First-principles data

Task: estimate the optB88-vdW//rev-vdW-DF2 result for the elementary step HCN* → CN* + H* on NiAl(110) (Al/Ni termination, Al(CH3) precoverage 7.5 nm⁻²) (0.94 nm² of surface per periodic cell) (remark: the same calculation in rev-vdW-DF2 missed its lab check on clean surfaces' barriers; the barrier may be too high, as the path starts above the reactants' lowest state; the saddle has no imaginary mode on a rigid slab; the layer rearranges into a higher form than its reference, and a lower one may exist).
Answer: transition-state energy referenced to the vapour-phase reactant 1.64 eV and change in transition-state energy from the clean surface, with both energies relative to the gas 1.76 eV

Task: estimate the rev-vdW-DF2 result for the reaction Co(iPr-dad)2* → Co(CH3CH(CH3)NCHCNCH(CH3)CH3)(iPr-dad)* + H* on Co/Si-terminated CoSi(100) (iPr-dad: 1,4-diisopropyl-1,4-diazabutadiene) (remark: this method missed its lab check).
Answer: transition-state energy referenced to the vapour-phase reactant -1.35 eV

Q: What does optB88-vdW//rev-vdW-DF2 give for decomposition of adsorbed Mo(C6H6)2 to adsorbed Mo(C6H6) and adsorbed C6H6 on Mo(110) with 11.4 preadsorbed H atoms per nm² (1.75 nm² of surface per periodic cell) (remark: the same calculation in rev-vdW-DF2 missed its lab check on clean surfaces' barriers; any barrier to entering the layer is left out; DFT didn't follow the whole path)?
A: The transition-state energy referenced to the vapour-phase reactant is -0.46 eV.

Q: What does RPBE//rev-vdW-DF2 give for H loss from cyclic CH2CH2CH2CHCH* to cyclic CH2CH2CHCHCH* and adsorbed H on Si-terminated Mo3Si(110)?
A: The transition-state energy referenced to the vapour-phase reactant is 1.09 eV.

Task: estimate the rev-vdW-DF2 result for the reaction SiI2* → SiI* + I* on Si-terminated NbSi2(10-12) (remark: this method missed its lab check).
Answer: transition-state energy referenced to the vapour-phase reactant -2.35 eV

Q: What does RPBE//rev-vdW-DF2 give for the reaction Rh(cod)(Cp)* → Rh(cyclo[CCHCHCHCH])(cod)* + H* on Rh(111) precovered with 5.7 NH per nm² (1.57 nm² cell, cod: 1,5-cyclooctadiene) (remark: any barrier to entering the layer is left out)?
A: The transition-state energy referenced to the vapour-phase reactant is 1.77 eV.

Q: What does rev-vdW-DF2 give for AlH(CH3)2* → Al(CH3)2* + H* on Al-precovered Al/Sc-terminated Al3Sc(111) (16.4 Al/nm²) (1.16 nm² of surface per periodic cell) (remark: this method missed its lab check on clean surfaces' barriers; the barrier may be too high, as the path starts above the reactants' lowest state; counts from the reactant's rearranged layer)?
A: The transition-state energy referenced to the vapour-phase reactant is -1.08 eV.

Task: estimate the optB88-vdW//rev-vdW-DF2 result for the reaction Ir(EtCp)(cod)* → Ir(cyclo[C(CHCH3)CHCHCHCH])(cod)* + H* on Ir(111) precovered with 3.7 NH per nm² (1.61 nm² cell, cod: 1,5-cyclooctadiene) (remark: the same calculation in rev-vdW-DF2 missed its lab check on clean surfaces' barriers; the search may have missed a lower arrangement of the layer; any barrier to entering the layer is left out).
Answer: transition-state energy referenced to the vapour-phase reactant -0.17 eV

Task: estimate the r²SCAN+rVV10//rev-vdW-DF2 result for the reaction SiI3N(C(CH3)(NCH3))(CH3)* → Me-amd* + SiI3* on Sc/Si-terminated ScSi(010) (axes c < a < b) (Me-amd: N,N'-dimethylacetamidinate) (remark: the same calculation in rev-vdW-DF2 missed its lab check; it probably has a faster way to split; only an estimate, as no saddle converged; a reactant or product has no intact minimum).
Answer: transition-state energy referenced to the vapour-phase reactant -1.71 eV

Q: What does RPBE//rev-vdW-DF2 give for the reaction Co(iPr-amd)2* → Co(iPr-amd)* + iPr-amd* on Si-terminated CoSi2(111) (iPr-amd: N,N'-diisopropylacetamidinate) (remark: may be bound too weakly, as this method favours another spin; the barrier may be far too high, as the path may not begin at the reactant's lowest pose; DFT didn't follow the whole path)?
A: The transition-state energy referenced to the vapour-phase reactant is 1.45 eV.

Q: What does RPBE//rev-vdW-DF2 give for the step c-[CH(SiH3)CHCHCHCH](ad) → c-[CH(SiH2)CHCHCHCH](ad) + H(ad) on the Si-terminated (011) facet of MnP-structured RhSi (b < a < c) (remark: the barrier may be too low, as DFT didn't follow the whole path; it probably has a faster way to split)?
A: The transition-state energy referenced to the vapour-phase reactant is -0.04 eV.

Task: estimate the RPBE//rev-vdW-DF2 result for the reaction Al(iPr-amd)Cl2* → AlCl2* + iPr-amd* on Al-terminated θ-CuAl2(001) (iPr-amd: N,N'-diisopropylacetamidinate).
Answer: transition-state energy referenced to the vapour-phase reactant 1.53 eV